ωB97M-V/C-PCM//B3LYP-D4 predicts that the wet-etch step in which aqueous F⁻ breaks the Ta-O bond of the Ta2O5 cluster model TaO(OH)2-OTaO(OH)2 (without additional explicit water molecules, etchant 1 mol L⁻¹, route in which the metal binds the incoming group first) (remark: this method missed its lab check; the change with temperature is unreliable; the metal has fewer neighbors than in many solids, so may react far more easily than its film; the metal may hold too few waters; with so few waters the barrier may be far off; ωB97M-V's barriers on metals are below measured ones; forms with a further bridge, which can be much lower, were left out) has a log10 of the Eyring rate constant per bond (s⁻¹) at 80 °C and 1 M etchant of -2.7.
PBE0-D3(BJ)/SMD//B3LYP-D4 predicts that the aqueous oxidation of the Si-As bond of SiH2(OH)-AsH2 (a cluster model of arsenic-doped silicon) by H2SO5 (3 extra waters included explicitly, relative to the preassociated etchant at 1 M, multistep oxidation path) (remark: this method missed its lab check; the change with temperature is unreliable; B3LYP-D4 and ωB97M-V disagree, so the saddle may be misplaced) has a log₁₀(k_TST/s⁻¹) per bond (80 °C, [preassociated etchant] = 1 M) of 2.1 and a log₁₀(k_TST/s⁻¹) per bond (130 °C, [preassociated etchant] = 1 M) of 2.3.
ωB97M-V/C-PCM//B3LYP-D4 predicts that the reaction of the HF2⁻ anion with Sc(OH)F(H2O)–NHSc(OH)2(H2O) (model compound for ScN) that cleaves the Sc–N linkage in water (with 3 extra explicit water molecules and 1 M etchant, route where the new group first attaches to the metal) (remark: this method missed its lab check; the change with temperature is unreliable; the metal has fewer neighbors than in many solids, so may react far more easily than its film; the metal may hold too few waters; ωB97M-V's barriers on metals are below measured ones; forms with a further bridge, which can be much lower, were left out) has a log10 of the Eyring rate constant per bond (s⁻¹) at 80 °C and 1 M etchant of 3.5.
PBE0-D3(BJ)/SMD//B3LYP-D4 predicts that the reaction of the OH⁻ anion with SiH2F–GeH3 (model compound for SiGe) that cleaves the Si–Ge linkage in water (3 extra explicit H2O, [etchant] = 1 M, associative pathway) (remark: this method missed its lab check; rough, as its top isn't a saddle; ωB97M-V's barriers for Ge and SiGe are far above those from measured etch rates) has a log10 of the Eyring rate constant per bond (s⁻¹) at 25 °C and 1 M etchant of 7.3.
PBE0-D3(BJ)/SMD//B3LYP-D4 gives the aqueous cleavage of the In-O bond of [In(OH)3-OSi(OH)3]⁻ (a cluster model of a silicate of In) by HF with H3O⁺ (explicit solvation by 3 extra waters, 1 molar etchant in preassociated form, bond from metal to entering group formed first) (remark: this method missed its lab check; the change with temperature is unreliable; the metal has fewer neighbors than in many solids, so may react far more easily than its film; the metal may hold too few waters; ωB97M-V's barriers on metals are below measured ones; forms with a further bridge, which can be much lower, were left out) a log₁₀(k_TST/s⁻¹) per bond (80 °C, [preassociated etchant] = 1 M) of 7.8.
LC-ωPBE-D3(BJ)/SMD//B3LYP-D4 predicts that OH⁻-induced cleavage of the Si-C bond of SiF3-CH2OH in water (cluster model of an as-deposited or plasma-treated low-k film) (3 extra explicit H2O, [etchant] = 1 M, associative pathway) (remark: this method missed its lab check; the change with temperature is unreliable) has a log10 of the Eyring rate constant per bond (s⁻¹) at 80 °C and 1 M etchant of -7.7.
PBE0-D3(BJ)/SMD//B3LYP-D4 predicts that the wet-chemical oxidation of the Si-C bond in a SiOCH low-k dielectric (Si(OH)F2-CH3 cluster) by aqueous H2SO5 (3 extra waters included explicitly, relative to the preassociated etchant at 1 M, multistep oxidation path) (remark: this method missed its lab check; the change with temperature is unreliable; B3LYP-D4 and ωB97M-V disagree, so the saddle may be misplaced) has a log₁₀(k_TST/s⁻¹) per bond (80 °C, [preassociated etchant] = 1 M) of -6.9 and a log₁₀(k_TST/s⁻¹) per bond (130 °C, [preassociated etchant] = 1 M) of -5.6.
PBE0-D3(BJ)/SMD//B3LYP-D4 predicts that the aqueous cleavage of the In-N bond of In(OH)2(H2O)-NHIn(OH)2(H2O) (a cluster model of InN) by acid hydrolysis with H3O⁺ (3 further explicit waters, etchant at 1 mol/L, hydrolysis) (remark: this method missed its lab check; the change with temperature is unreliable; the metal has fewer neighbors than in many solids, so may react far more easily than its film; the metal may hold too few waters; ωB97M-V's barriers on metals are below measured ones; forms with a further bridge, which can be much lower, were left out) has a log10 of the Eyring rate constant per bond (s⁻¹) at 80 °C and 1 M etchant of 0.8 and a log10 of the Eyring rate constant per bond (s⁻¹) at 160 °C and 1 M etchant of 3.2.
ωB97M-V/C-PCM//B3LYP-D4 gives the aqueous cleavage of the Sn-O bond of Sn(OH)-OSnOH (a cluster model of SnO) by acid hydrolysis with H3O⁺ (3 further explicit waters, etchant at 1 mol/L, hydrolysis) (remark: this method missed its lab check; the change with temperature is unreliable; rough, as its top isn't a saddle; the metal has fewer neighbors than in many solids, so may react far more easily than its film; the metal may hold too few waters; ωB97M-V's barriers on metals are below measured ones; forms with a further bridge, which can be much lower, were left out) a log10 of the Eyring rate constant per bond (s⁻¹) at 80 °C and 1 M etchant of 7.0 and a log10 of the Eyring rate constant per bond (s⁻¹) at 160 °C and 1 M etchant of 8.1.
ωB97M-V/C-PCM//B3LYP-D4 gives the breaking by OH⁻ in the presence of N(CH3)4⁺, in water, of the Si-Si bond of a corner SiH-Si on a ten-atom silicon cage capped with H (a (111)-face cluster model of silicon) (3 additional explicit water molecules, 1 M preassociated etchant, associative pathway) (remark: this method missed its lab check; the change with temperature is unreliable) a log₁₀(k_TST/s⁻¹) per bond (80 °C, [preassociated etchant] = 1 M) of 4.6.
ωB97M-V/C-PCM//B3LYP-D4 predicts that OH⁻/N(CH3)4⁺ attack on the Si–N bond of Si(OSiH3)3–NHSiH3 (SiON cluster model) in water (3 additional explicit water molecules, 1 M preassociated etchant, associative pathway) (remark: this method missed its lab check; the change with temperature is unreliable; ωB97M-V's Si-N barriers are far below those from measured etch rates) has a log₁₀(k_TST/s⁻¹) per bond (80 °C, [preassociated etchant] = 1 M) of 5.2.
PBE0-D3(BJ)/SMD//B3LYP-D4 predicts that the reaction of the OH⁻ anion with Zn(OH)(H2O)2–SeH (model compound for ZnSe) that cleaves the Zn–Se linkage in water (3 extra explicit H2O, [etchant] = 1 M, hydrolysis pathway) (remark: this method missed its lab check; the change with temperature is unreliable; the metal has fewer neighbors than in many solids, so may react far more easily than its film; the metal may hold too few waters; ωB97M-V's barriers on metals are below measured ones) has a log10 of the Eyring rate constant per bond (s⁻¹) at 80 °C and 1 M etchant of 6.0.
r2SCAN-D4/SMD//B3LYP-D4 gives the aqueous cleavage of the Sc-N bond of Sc(OH)F(H2O)-NHSc(OH)2(H2O) (a cluster model of ScN) by HCl (3 further explicit waters, etchant at 1 mol/L, its parts already together, a path on which the metal first binds the new group) (remark: this method missed its lab check; the change with temperature is unreliable; the metal has fewer neighbors than in many solids, so may react far more easily than its film; the metal may hold too few waters; ωB97M-V's barriers on metals are below measured ones; forms with a further bridge, which can be much lower, were left out) a log₁₀(k_TST/s⁻¹) per bond (80 °C, [preassociated etchant] = 1 M) of 6.1.
r2SCAN-D4/SMD//B3LYP-D4 predicts that the cleavage of the Si–O bond in the Al silicate model cluster Si(OH)3-OAl(OH)2(H2O) by aqueous HF (3 extra explicit H2O, [etchant] = 1 M, associative pathway) (remark: this method missed its lab check; the change with temperature is unreliable; the metal has fewer neighbors than in many solids, so may react far more easily than its film; the metal may hold too few waters; forms with a further bridge, which can be much lower, were left out) has a log10 of the Eyring rate constant per bond (s⁻¹) at 80 °C and 1 M etchant of 6.2.
r2SCAN-D4/SMD//B3LYP-D4 predicts that Si–O bond cleavage in Si(OH)F2-OSiH3 (a cluster model of SiO2) by HF in aqueous solution (1 extra explicit H2O, 1 M etchant, associative mechanism) (remark: this method missed its lab check; the change with temperature is unreliable) has a log10 of the Eyring rate constant per bond (s⁻¹) at 80 °C and 1 M etchant of 5.3.
ωB97M-V/C-PCM//B3LYP-D4 predicts that the aqueous cleavage of the Al-N bond of Al(OH)2(H2O)-NH2 (a cluster model of AlN) by HF (3 further explicit waters, etchant at 1 mol/L, a path on which the metal first binds the new group) (remark: this method missed its lab check; the change with temperature is unreliable; the metal has fewer neighbors than in many solids, so may react far more easily than its film; the metal may hold too few waters; ωB97M-V's barriers on metals are below measured ones) has a log10 of the Eyring rate constant per bond (s⁻¹) at 80 °C and 1 M etchant of 8.3.